First-principles data

t-hafnium oxide, gap: HSE06, wavelength: 589, thickness: 500 / r2SCAN with independent particles and HSE06's gap / IPA optical dielectric constant 4.42; vs lab value: HfO2 (phase not stated): electronic permittivity = 4 (from refractive index squared)
LuSBr (space group Pmmn, No. 59), gap: HSE06, wavelength: 589, thickness: 500 / r2SCAN+D4 with independent particles and HSE06's gap / IPA optical dielectric constant 4.46